Calculated properties

Formula; Space group; Case; Theory; Energy of formation [eV/atom]
Mo16Ru48N; P3m1, No. 156; non-spin-polarized; DFT-r2SCAN; 0.07
PuNi2Ga; Pmma, No. 51; -; DFT-r2SCAN; -0.44
La2NiIr; Amm2, No. 38; -; DFT-r2SCAN; -0.55
Sc4N; Pm-3m, No. 221; non-spin-polarized; DFT-r2SCAN; -0.66
LaRhCu; Pnma, No. 62; -; revTPSS; -0.35
AgCr2Te4; Fd-3m, No. 227; -; DFT-r2SCAN; -0.38
YScO3; Pnma; -; DFT-r2SCAN; -3.86
MnFe2Co3; P4/mmm, No. 123; -; DFT-r2SCAN; -0.23